Simulation summary

Compound  Case  Theory  Remark  E_vac − EF [eV]
C  sheet, +4% uniaxial strain in its plane, at right angles to a shortest lattice vector  GGA-PBEsol  doubtful  4.44
HfTiSe2Te2  sheet  GGA-PBE  doubtful  4.94
Hf2S3Se4Sn2Te  freestanding sheet, isotropic in-plane strain of -2%  GGA-PBE  -  5.75
TiSeTe  sheet  HSE  doubtful: this k-mesh is coarse for a metal  4.91